Computed values

* Ca3AsP2 (P-62m): BSE on r2SCAN P K-edge linear dichroism 0.61 Mb, E_CBM − E_peak for the first P K-edge XANES peak (BSE) 0.6 eV
* MgBeSn2P4 (I-4): BSE on r2SCAN P K-edge linear dichroism 0.04 Mb, E_CBM − E_peak for the first P K-edge XANES peak (BSE) 0.2 eV